Calculated properties

| crystal | symmetry | functional | result |
|---|---|---|---|
| Y₂Au₃Al₄Sn | P4̄m2, No. 115 | r²SCAN | n(Y 4d) per atom summed over filled states 2.1; EF-referenced center of mass of the occupied Y 4d partial DOS -2.34 eV; n(Au 5d) per atom summed over filled states 9.5; EF-referenced center of mass of the occupied Au 5d partial DOS -5.81 eV; n(Al 3p) per atom summed over filled states 2.4; EF-referenced center of mass of the occupied Al 3p partial DOS -3.61 eV |
| Pt₅InAs | P4/mmm, No. 123 | r²SCAN | n(As 4s) per atom summed over filled states 1.6; EF-referenced center of mass of the occupied As 4s partial DOS -13.17 eV; n(As 4p) per atom summed over filled states 3.5; EF-referenced center of mass of the occupied As 4p partial DOS -5.94 eV |
| RhGaSb | F4̄3m, No. 216 | r²SCAN | n(Rh 4d) per atom summed over filled states 8.5; EF-referenced center of mass of the occupied Rh 4d partial DOS -2.75 eV; n(Ga 4s) per atom summed over filled states 1.2; EF-referenced center of mass of the occupied Ga 4s partial DOS -6.42 eV; n(Ga 4p) per atom summed over filled states 2.0; n(Sb 5s) per atom summed over filled states 1.5 |
| CaPdGa₂Si | Cmcm, No. 63 | r²SCAN | n(Pd 4d) per atom summed over filled states 9.3; EF-referenced center of mass of the occupied Pd 4d partial DOS -3.90 eV; n(Ga 4s) per atom summed over filled states 1.2; EF-referenced center of mass of the occupied Ga 4s partial DOS -6.73 eV; n(Ga 4p) per atom summed over filled states 2.3; EF-referenced center of mass of the occupied Ga 4p partial DOS -3.89 eV |
| Rb₄KF₆ | R3̄c, No. 167 | r²SCAN | n(Rb 4p) per atom summed over filled states 6.0; EF-referenced center of mass of the occupied Rb 4p partial DOS -7.27 eV; n(K 3p) per atom summed over filled states 6.0; EF-referenced center of mass of the occupied K 3p partial DOS -9.73 eV; n(F 2p) per atom summed over filled states 5.7; EF-referenced center of mass of the occupied F 2p partial DOS -0.67 eV |
| TiRuAs | Pnma, No. 62 | r²SCAN | n(Ti 3d) per atom summed over filled states 2.9; EF-referenced center of mass of the occupied Ti 3d partial DOS -2.14 eV; n(Ru 4d) per atom summed over filled states 7.4; EF-referenced center of mass of the occupied Ru 4d partial DOS -2.82 eV; n(As 4s) per atom summed over filled states 1.5; EF-referenced center of mass of the occupied As 4s partial DOS -12.66 eV |
| Sc₃Zr₃FeSb₂ | P6̄2m, No. 189 | r²SCAN | n(Sb 5s) per atom summed over filled states 1.5; EF-referenced center of mass of the occupied Sb 5s partial DOS -9.98 eV; n(Sb 5p) per atom summed over filled states 3.9; EF-referenced center of mass of the occupied Sb 5p partial DOS -3.25 eV |
| La2MgAu4Ge3 | P-4m2 | r²SCAN | n(La 5d) per atom summed over filled states 2.2; EF-referenced center of mass of the occupied La 5d partial DOS -2.50 eV; n(La 4f) per atom summed over filled states 0.2; EF-referenced center of mass of the occupied La 4f partial DOS -1.96 eV; n(Au 5d) per atom summed over filled states 9.6; EF-referenced center of mass of the occupied Au 5d partial DOS -5.20 eV |